Within G0W0@ωB97X-D3(BJ)//ωB97X-D3(BJ), gaseous CHF=CF (name: 1,2-difluorovinyl radical) (remark: not checked against measurements) is found to have a binding energy of occupied level 7 (counted from the highest, with levels of like energy grouped) of 18.0 eV, a binding energy of occupied level 8 (counted from the highest, with levels of like energy grouped) of 18.4 eV, a binding energy of occupied level 9 (counted from the highest, with levels of like energy grouped) of 19.0 eV, a binding energy of occupied level 10 (counted from the highest, with levels of like energy grouped) of 19.3 eV, a binding energy of occupied level 11 (counted from the highest, with levels of like energy grouped) of 21.4 eV and a binding energy of occupied level 12 (counted from the highest, with levels of like energy grouped) of 25.2 eV.
Within r2SCAN+rVV10 with HSE06 band edges, Rh on Zn's site in MgZnSe2 (P-4m2) (an ordered alloy) (remark: less sure for a partly filled d or f shell; the host's gap may be too narrow) is found to have a transition level above valence band (+1/0) of 0.71 eV, a transition level below conduction band (+1/0) of 2.23 eV, a transition level above valence band (0/-1) of 2.25 eV and a transition level below conduction band (0/-1) of 0.70 eV.
Within r²SCAN, a Zn atom (bonded to 4 O at 1.91 to 2.05 Å) in amorphous multicomponent oxide with In, Ga and Zn cations in a mole ratio of 2:1:2 (sample 7, generated by quenching, no defect introduced) (remark: such values missed their lab check; a learned potential made the glass) is found to have a quadrupole coupling C_Q of ⁶⁷Zn of -20.5 MHz and a field-gradient asymmetry η of 0.40.
Within HISS, Ru_Ti in rutile TiO2 (No. 136) (overall spin moment 2 μB when the defect charge is 0, 1 μB when it is -1) (remark: depends on the cell's size; such barriers missed their lab check, and real ones can be far lower) is found to have a classical capture barrier from the configuration-coordinate curves (electron capture at charge 0) of 0.20 eV and a Marcus capture barrier (electron capture at charge 0) of 0.18 eV.
Within ωB97X-D3(BJ), gas-phase ligand exchange between RuOF4 and TiCl4 to form RuOClF3 and TiCl3F is found to have a Ru-F distance (reacting bond in the first reactant) of 1.83 Å, a Ru-F Mayer bond order (reacting bond in the first reactant) of 0.83, a Hirshfeld charge on the Ru in the first reactant of 1.00 e, a Ti-Cl distance (reacting bond in the second reactant) of 2.16 Å, a Ti-Cl Mayer bond order (reacting bond in the second reactant) of 1.20 and a Hirshfeld charge on the Ti in the second reactant of 0.42 e.
Within r²SCAN, an O atom (bonded to 1 In and 2 Ga; 3.04 Å from the defect) at an O vacancy (charge +2; the missing O was bonded to 1 In and 2 Ga; nearest metals Ga at 2.1 Å, Ga at 2.4 Å, Ga at 2.8 Å, In at 3.2 Å and Ga at 3.4 Å) in amorphous In-Ga mixed oxide with a molar In-to-Ga ratio of 1:2 (remark: such values missed their lab check; a learned potential made the glass; includes a lasting rearrangement of the glass) is found to have a quadrupole coupling C_Q of ¹⁷O of 6.05 MHz and a field-gradient asymmetry η of 0.33.
Within HSE06 on r2SCAN geometries, an O atom (bonded to 2 Ga and 1 Zn at 1.83 to 1.97 Å) in amorphous Ga-Zn oxide (Ga:Zn = 2:1) (defect-free, quenched sample 7) (remark: such values missed their lab check; a learned potential made the glass) is found to have a quadrupole coupling C_Q of ¹⁷O of 5.50 MHz.
the fifth intermediate in the aqueous cleavage of the Si-N bond of Si(NH2)2(OH)-N(SiH3)2 (a cluster model of silicon nitride) by H2F3⁻ (3 further explicit waters, etchant at 1 mol/L, associative path; at this point: adduct) was studied in ωB97M-V/SMD//B3LYP-D4, where its Si-N Wiberg bond order (bond to the leaving group) equals 0.37, its intrinsic atomic orbital charge on the central Si equals 1.83 e and its intrinsic atomic orbital charge on the leaving N equals -1.10 e.
an extra C atom in amorphous Mo2C (mean over cells, without zero-point energy) was studied in PBEsol on rescaled r2SCAN geometries (remark: not checked against measurements; a most stable site has a host atom moved to another place, and a lower one may have been missed; a learned potential made the glass), where its solution energy at the most stable site (per atom, from diamond) equals -0.39 eV.
Within LC-ωPBE-D3(BJ)/SMD//B3LYP-D4, the aqueous cleavage of the Si-O bond of Si(OH)2F-OH by HF2⁻ with NH4⁺ (3 more waters included explicitly, 1 mol dm⁻³ etchant with its components already associated, proceeds associatively) (remark: this method missed its lab check) is found to have a Gibbs energy barrier at 25 °C (largest rise from the reactants or any minimum reached first) of 35.1 kJ/mol and a log10 of the Eyring rate per bond in s⁻¹ (25 °C, 1 mol/L of preassociated etchant) of 6.6.
The etch step (*N)3Si(NH2) + HF(g) + HF(g) → (*N)3SiF + HF(g) + NH3(g) (HF replacing NH2, with a second HF as the proton's relay) on amorphous Si3N4 with 4.3 NH2 and 4.3 NH per nm² (at the Si that starts bonded to N at 1.72, N at 1.75, N at 1.77 and N at 1.77 Å, whose 1.72 Å bond breaks, 1.16 nm² cell) was studied in r2SCAN+rVV10 (remark: this method missed its lab check on barriers; a higher saddle may lie on the way; its edge-sharing tetrahedra may be unusually reactive; one patch of a glass that a learned potential made; one site of one small amorphous model; the saddle covers only a later part of the step; the surface is metastable, as it has a lower form), where its transition-state energy (relative to the separated reactants) equals -0.81 eV.
the decomposition of *HCOOH to *HCO and *OH on N(CH3)2-modified Mo(321) (N(CH3)2 coverage 3.6 nm⁻²) (1.11 nm² of surface per periodic cell) was studied in harmonic transition-state theory on rev-vdW-DF2 (remark: this method missed its lab check on clean surfaces' barriers; only an estimate, as no saddle converged), where its log10 of the forward rate constant in s⁻¹ (200 °C) equals 12.0, its log10 of the forward rate constant in s⁻¹ (300 °C) equals 12.2, its log10 of the forward rate constant in s⁻¹ (400 °C) equals 12.3 and its log10 of the backward rate constant in s⁻¹ (300 °C, per site at unit coverages) equals -3.3.
The reaction Cu* + NMe3(g) → Cu(NMe3)* at a top Cu atom (originally bonded to 3 Cl) on CuCl(110) (1.60 nm² cell) was studied in r2SCAN+rVV10 (remark: not checked against measurements; the whole slab distorted, so it may not be the real surface), where its reaction energy of the ligand's uptake equals -1.04 eV.
An O atom (bonded to 1 In, 1 Ga and 1 Zn; 3.80 Å from the defect) at an O vacancy (charge +2; the missing O was bonded to 1 In and 2 Ga; nearest metals Ga at 2.0 Å, In at 2.4 Å, Ga at 3.0 Å, Ga at 3.1 Å and Ga at 3.2 Å) in amorphous multicomponent oxide with In, Ga and Zn cations in a mole ratio of 1:2:1 was studied in r²SCAN (remark: not checked against measurements; a learned potential made the glass; without the cell's charged background, about 0.2 eV higher per unit of positive charge; with the core hole its sign may differ), where its initial-state O 1s binding-energy shift (relative to its element's mean in the defect-free film) equals -0.46 eV and its initial-state O 1s binding-energy shift (relative to the same atom without the defect) equals 0.07 eV.
An ordered monolayer of the sulfonic acid C6H6O3S (R-SO3H → RSO3* + ½ H2, R = phenyl) on pristine Ag(111) (packing density 3.97 molecules/nm², 2 per supercell) was studied in rev-vdW-DF2, where its mean number of bonds to the surface equals 3 per molecule and its mean bond length from the molecule's O to the surface's Ag equals 2.32 Å.
Within ωB97X-D3(BJ), the transition state of the gas-phase silylation Cu(acac)2 + SiH2Cl2 → Cu(SiHCl2)(acac) + Hacac (doublet path; Hacac: acetylacetone (enol), acac: acetylacetonate) is found to have a H-O distance (forming bond) of 1.31 Å and a H-O Mayer bond order (forming bond) of 0.31.